First-principles data

r2SCAN run on CdGaON in Pca21 finished: EPC constant λ at an n-type doping level of 0.05 electrons/atom (r2SCAN) = 0.275, logarithmic average phonon frequency ω_log at a doping of 0.05 electrons per atom in r2SCAN = 21.6 meV, r2SCAN superconducting transition temperature from anisotropic theory with 0.05 added electrons per atom = 0.0 K, r2SCAN-calculated critical temperature for superconductivity at an electron doping level of 0.05 per atom = 0.0 K